First-principles data

α-cristobalite SiO2(101) with 4.9 single silanols per nm², band of the antisymmetric C-H stretch of CH3 bonded to C (2 modes per cell) at the reacting site before the step O-Hf(NEtMe)(OH)2* + H2O → O-Hf(OH)3* + HNEtMe (earlier: Hf(NEtMe)4 binds at O-H and loses NEtMe as HNEtMe, then H2O replaces the grafted group's NEtMe with OH, releasing HNEtMe (twice)), 1.6 nm² cell by rev-vdW-DF2 (remark: such values missed their lab check in r2SCAN+rVV10) → harmonic wavenumber (intensity-weighted mean) 3012 cm-1